Zr2Hf3SSe9 in Cm, #8, sheet, 2-layer slab by optB88-vdW => conduction band minimum below the vacuum level 5.4 eV